{"compound": "amorphous SiO2 with 4.1 OH per nm²", "system": "Hf atom (in ClHHfO; bonded to O and Cl, and to 3 O of the surface) of the adsorbed product of the step (O)2HfCl2* + H2O → (O)2HfCl(OH)* + HCl (earlier: HfCl4 binds at O-H and loses Cl as HCl, then the grafted group loses Cl as HCl to another O-H), coverage 0.69 per nm²", "method": "r2SCAN on r2SCAN+rVV10 geometries", "remark": "one small patch, and a learned potential made the glass; the surface is metastable, as it has a lower form; the product may have lower forms", "Q_Bader of Hf (ground state) [e]": 2.59, "Bader charge on core-ionised Hf, counting the hole's positive charge [e]": 2.74, "Bader electrons gained by the adsorbate upon core-hole creation (overestimates the charge transfer)": 0.48}
{"compound": "(1̄11)-oriented monoclinic HfO₂ after surface hydroxylation (2.3 × 10¹⁴ terminal and 2.3 × 10¹⁴ bridging OH groups/cm²)", "system": "Hf atom (in Br2HHfO; bonded to O and 2 Br, and to 3 O of the surface) of the adsorbed product of the step O-HfBr3* + H2O → O-HfBr2(OH)* + HBr (earlier: HfBr4 binds at O-H and loses Br as HBr), areal coverage of 0.76 per square nanometer", "method": "r2SCAN on r2SCAN+rVV10 geometries", "remark": "the product may have lower forms", "Q_Bader of Hf (ground state) [e]": 2.54, "Bader charge on core-ionised Hf, counting the hole's positive charge [e]": 2.62, "Bader electrons gained by the adsorbate upon core-hole creation (overestimates the charge transfer)": 0.49}
{"compound": "ordered Hf₀.₅Zr₀.₅O₂", "space_group": "Pc, no. 7", "system": "F_O-Si_Hf associate, polar orthorhombic phase, Hf and Zr in alternate (001) planes, charge -1, on the O site with 2 Hf at 2.13 to 2.25 Å and 2 Zr at 2.13 to 2.26 Å, atom: Hf with 6 O at 2.06 to 2.20 Å and 1 F at 2.10 Å, 2.1 Å from the defect", "method": "DFT (r2SCAN)", "QTAIM atomic charge of Hf in the ground state [e]": 2.66, "Hf Bader charge variation ΔQ with respect to the perfect lattice [e]": 0.00}
{"compound": "HfSiO4", "space_group": "I41/amd", "system": "F on O's site next to a vacancy of O, charge +1", "method": "DFT (r2SCAN)", "mean QTAIM charge q(Hf) of 2 atoms 3.1 Å from the centre of the defect [e]": 2.67, "Bader effective charge of an individual Hf atom at a distance of 3.2 Å from the defect center [e]": 2.75, "Bader effective charge of an individual O atom at a distance of 3.2 Å from the defect center [e]": -1.48, "Bader effective charge of an individual Hf atom at a distance of 3.3 Å from the defect center [e]": 2.74, "Bader effective charge of an individual O atom at a distance of 3.3 Å from the defect center [e]": -1.48, "Bader effective charge of an individual O atom at a distance of 3.6 Å from the defect center [e]": -1.49}
{"compound": "single Hf atom on freestanding monolayer 1H-MoSe₂ with a V_Mo defect", "system": "in its adsorbed configuration", "method": "r2SCAN+rVV10", "Bader charge of Hf [e]": 1.73, "atomic moment of hafnium by Hirshfeld analysis [μB]": 0.10, "net spin moment [μB]": 2, "nearest-neighbor Hf–Se distance [Å]": 2.41}
{"compound": "SiC", "space_group": "F4̄3m, no. 216", "system": "hafnium replacing silicon at the intrinsic stacking fault on the (111) plane, in the q = 0 charge state", "method": "r2SCAN (VASP)", "Bader charge of Hf at the site nearest the fault plane [e]": 2.0, "d_min(Hf–C) at the site closest to the fault plane [Å]": 2.095, "off-center displacement of Hf at the site closest to the fault plane [Å]": 0.07, "Bader charge on Hf in the bulk-like region far from the fault [e]": 2.0, "d_min(Hf–C) far from the fault [Å]": 2.089, "off-site shift Δr(Hf) at a site remote from the fault [Å]": 0.01}
{"compound": "dimer-reconstructed Si₀.₅Ge₀.₅(100) bearing OH on Si and H on Ge in all dimers, in an alternating left-right pattern along the row", "system": "Hf atom (in C6H18HfN3; bonded to 3 N, and to O of the surface) of the adsorbed product of the step O-H* + Hf(NMe2)4 → O-Hf(NMe2)3* + HNMe2, areal coverage of 0.82 per square nanometer", "method": "r2SCAN on r2SCAN+rVV10 geometries", "remark": "one random arrangement of the alloy; the product may have lower forms", "Q_Bader of Hf (ground state) [e]": 2.37, "Bader charge on core-ionised Hf, counting the hole's positive charge [e]": 2.39, "Bader electrons gained by the adsorbate upon core-hole creation (overestimates the charge transfer)": 0.22}
{"compound": "silicon (100) surface in the 2×1 reconstruction with one hydrogen atom bonded to each dimer atom", "system": "Hf atom (bonded to 4 Cl and H) of intact adsorbed HfCl4, areal coverage of 0.85 per square nanometer", "method": "r2SCAN on r2SCAN+rVV10 geometries", "Q_Bader of Hf (ground state) [e]": 2.31}
{"compound": "monoclinic HfO₂(010) sandwiched between TiN(001) electrodes with an excess of 7.5 O atoms/nm²", "system": "Hf atom (bonded to 7 O at 2.08 to 2.26 Å; 5.5 Å into the monoclinic HfO2(010) from the electrode's outer plane) in a stack", "method": "DFT (r2SCAN)", "remark": "one small model of the interface", "topological (Bader) charge of Hf in the ground state [e]": 2.74, "core-hole-induced increase in on-site electron occupation for bands within about 1 eV of E_F": 0.30}
{"compound": "clean (0001) surface of β-Si₃N₄", "system": "Hf atom (bonded to 4 Cl, and to 3 N of the surface) of intact adsorbed HfCl4, areal coverage of 0.67 per square nanometer", "method": "r2SCAN on r2SCAN+rVV10 geometries", "remark": "the surface is metastable, as it has a lower form; partly dissociated, with a bond stretched by over 18%; less sure, as electrons probably drifted into a level that the hole pulls down", "Bader charge on core-ionised Hf, counting the hole's positive charge [e]": 2.38, "Bader electrons gained by the adsorbate upon core-hole creation (overestimates the charge transfer)": 0.66}
{"compound": "Pt/a-HfO₂/Pt junction with (111)-oriented electrodes", "system": "Hf atom (bonded to 6 O at 2.04 to 2.32 Å and 1 Pt at 3.44 Å; 3.3 Å into the amorphous HfO2 from the electrode's outer plane) in a stack", "method": "DFT (r2SCAN)", "remark": "one small model of the interface; the stack has a lower, rebuilt form", "topological (Bader) charge of Hf in the ground state [e]": 2.67, "core-hole-induced increase in on-site electron occupation for bands within about 1 eV of E_F": 0.16}
{"compound": "TaC(001)/m-HfO₂(001)/TaC(001) stack", "system": "Hf atom (bonded to 4 O at 1.93 to 2.28 Å and 1 C at 2.38 Å; 2.5 Å into the monoclinic HfO2(001) from the electrode's outer plane) in a stack", "method": "DFT (r2SCAN)", "remark": "one small model of the interface", "topological (Bader) charge of Hf in the ground state [e]": 2.54, "core-hole-induced increase in on-site electron occupation for bands within about 1 eV of E_F": 0.71}
{"compound": "hydroxyl-covered anatase TiO₂(001) with a terminal OH density of 4.7 × 10¹⁴ cm⁻²", "system": "Hf atom (in C8H25HfN4; bonded to 4 N, and to 2 O of the surface) of reacted Hf(NMe2)4 (turned into C8H25HfN4 (with H from the slab, on O and Ti)), areal coverage of 0.78 per square nanometer", "method": "r2SCAN on r2SCAN+rVV10 geometries", "remark": "the real surface's full reconstruction is left out; other products may be lower", "Q_Bader of Hf (ground state) [e]": 2.44, "Bader charge on core-ionised Hf, counting the hole's positive charge [e]": 2.45, "Bader electrons gained by the adsorbate upon core-hole creation (overestimates the charge transfer)": 0.30}
{"compound": "clean Cu(111)", "system": "Hf atom (bonded to 4 O, and to 2 Cu of the surface) of intact adsorbed Hf(OMe)4, areal coverage of 1.14 per square nanometer", "method": "r2SCAN on r2SCAN+rVV10 geometries", "Q_Bader of Hf (ground state) [e]": 2.47, "Bader charge on core-ionised Hf, counting the hole's positive charge [e]": 2.38, "Bader electrons gained by the adsorbate upon core-hole creation (overestimates the charge transfer)": 0.81}
{"compound": "Al₃Sc", "space_group": "Pm3̄m, no. 221", "system": "hafnium on a scandium site at an antiphase domain boundary lying on (111), fault vector 1/2[11̄0]", "method": "DFT (r2SCAN)", "Bader charge of Hf at the site nearest the fault plane [e]": 0.69, "nearest-neighbour distance of Hf at the site closest to the fault plane [Å]": 2.798, "Bader charge on Hf in the bulk-like region far from the fault [e]": 0.76, "nearest-neighbor distance of Hf far from the fault [Å]": 2.89, "relaxation volume far from the fault [Å³]": -1.8}
{"compound": "isolated Hf atom on free-standing monolayer 1H-MoS₂ containing a tilt grain boundary of misorientation angle 21.8° made of 5- and 7-membered rings with Mo-Mo homoelemental bonds", "system": "in its adsorbed configuration", "method": "r2SCAN+rVV10", "Bader charge of Hf [e]": 1.57, "atomic moment of hafnium by Hirshfeld analysis [μB]": 0.41, "net spin moment [μB]": 2, "nearest-neighbor Hf–S distance [Å]": 2.40, "nearest-neighbor Hf–Mo distance [Å]": 2.67}
{"compound": "hydroxylated (1̄11) surface of monoclinic ZrO₂ with 4.5 bridging OH groups per nm²", "system": "Hf atom (bonded to 4 Cl, and to 2 O of the surface) of intact adsorbed HfCl4, areal coverage of 0.75 per square nanometer", "method": "r2SCAN on r2SCAN+rVV10 geometries", "remark": "a bond of the surface opens", "Q_Bader of Hf (ground state) [e]": 2.50, "Bader charge on core-ionised Hf, counting the hole's positive charge [e]": 2.54, "Bader electrons gained by the adsorbate upon core-hole creation (overestimates the charge transfer)": 0.35}
{"compound": "gaseous tetrakis(tert-butoxo)hafnium (Hf(OtBu)4)", "system": "Hf atom (bonded to 4 O), isolated molecule", "method": "r2SCAN on r2SCAN+rVV10 geometries", "Q_Bader of Hf (ground state) [e]": 2.55, "Bader charge on core-ionised Hf, counting the hole's positive charge [e]": 2.69}
{"compound": "orthorhombic Hf₀.₅Zr₀.₅O₂ sandwiched between W(001) electrodes", "system": "Hf atom (bonded to 7 O at 1.94 to 2.50 Å; 5.5 Å into the orthorhombic Hf0.5Zr0.5O2 from the electrode's outer plane that the polarization points away from) in a stack", "method": "DFT (r2SCAN)", "remark": "one small model of the interface", "topological (Bader) charge of Hf in the ground state [e]": 2.70}
{"compound": "RuAl", "space_group": "Pm-3m", "system": "Hf on Al's site at the top of the slip by [001] on (110)", "method": "DFT (r2SCAN)", "remark": "this method probably overstates the magnetism", "Bader charge of Hf at the site nearest the fault plane [e]": 1.60, "nearest-neighbour distance of Hf at the site closest to the fault plane [Å]": 2.528, "Bader charge on Hf in the bulk-like region far from the fault [e]": 1.62, "nearest-neighbor distance of Hf far from the fault [Å]": 2.656}
{"compound": "single Hf atom on freestanding monolayer 1H-TaS₂ with a V_Ta defect", "system": "in its adsorbed configuration", "method": "rev-vdW-DF2", "Bader charge of Hf [e]": 1.88, "atomic moment of hafnium by Hirshfeld analysis [μB]": 0.00, "net spin moment [μB]": 0, "nearest-neighbor Hf–S distance [Å]": 2.32}
{"compound": "clean Ru(0001)", "system": "Hf atom (bonded to 12 C) of intact adsorbed HfCp2Me2, areal coverage of 0.99 per square nanometer", "method": "r2SCAN on r2SCAN+rVV10 geometries", "remark": "at best metastable, as a reacted form is lower", "Q_Bader of Hf (ground state) [e]": 2.13}
{"compound": "TiSi2", "space_group": "Fddd", "system": "Hf on Ti's site at the stacking fault on (001), with a shift of 1/4[110], axes b < a < c", "method": "DFT (r2SCAN)", "Bader charge of Hf at the site nearest the fault plane [e]": 1.32, "nearest-neighbour distance of Hf at the site closest to the fault plane [Å]": 2.619, "Bader charge on Hf in the bulk-like region far from the fault [e]": 1.31, "nearest-neighbor distance of Hf far from the fault [Å]": 2.612, "relaxation volume far from the fault [Å³]": 6.2}
{"compound": "orthorhombic-phase Hf₀.₅Zr₀.₅O₂ with TiN(111) top and bottom electrodes", "system": "Hf atom (bonded to 5 O at 1.99 to 2.63 Å and 2 Ti at 2.94 to 3.65 Å; 2.8 Å into the orthorhombic Hf0.5Zr0.5O2 from the electrode's outer plane that the polarization points away from) in a stack", "method": "DFT (r2SCAN)", "remark": "one small model of the interface; the stack's own moments are left out", "topological (Bader) charge of Hf in the ground state [e]": 1.86, "core-hole-induced increase in on-site electron occupation for bands within about 1 eV of E_F": 0.52}
{"compound": "gaseous hafnium tetrabromide (HfBr4)", "system": "Hf atom (bonded to 4 Br), isolated molecule", "method": "r2SCAN on r2SCAN+rVV10 geometries", "Q_Bader of Hf (ground state) [e]": 2.15, "Bader charge on core-ionised Hf, counting the hole's positive charge [e]": 2.04}
{"compound": "germanium (100) surface in the 2×1 reconstruction with one hydrogen atom bonded to each dimer atom", "system": "Hf atom (in C6H18HfN3; bonded to 3 N, and to Ge of the surface) of the adsorbed product of the step Ge-H* + Hf(NMe2)4 → Ge-Hf(NMe2)3* + HNMe2, areal coverage of 0.78 per square nanometer", "method": "r2SCAN on r2SCAN+rVV10 geometries", "remark": "the product may have lower forms; less sure, as electrons probably drifted into a level that the hole pulls down", "Bader charge on core-ionised Hf, counting the hole's positive charge [e]": 2.00, "Bader electrons gained by the adsorbate upon core-hole creation (overestimates the charge transfer)": 0.44}
{"compound": "Hf interstitial in a-TaN", "system": "initial guess: largest voids, structure relaxed, mean across sites", "method": "DFT (r2SCAN)", "remark": "a learned potential made the glass", "net Bader charge on Hf in the relaxed resting position [e]": 1.90, "V_Bader(Hf) at the energy minimum [Å³]": 12.4, "magnetic moment of Hf at rest [μB]": 0.0, "d_NN of Hf at its relaxed site [Å]": 2.13}
{"compound": "Hf adatom on a free-standing 1T-ZrS₂ monolayer with a nearest-neighbour S divacancy across the layer, one vacancy in the top and one in the bottom face", "system": "in its adsorbed configuration", "method": "r2SCAN+rVV10", "Bader charge of Hf [e]": 1.24, "atomic moment of hafnium by Hirshfeld analysis [μB]": 0.09, "net spin moment [μB]": 2, "nearest-neighbor Hf–S distance [Å]": 2.38, "nearest-neighbor Hf–Zr distance [Å]": 3.01}